DFT results

Task: estimate the PBEsol result for Mg2HgZn2O5 in R3m (at 12 GPa) (remark: without LO-TO splitting).
Answer: highest zone-center phonon 660 cm⁻¹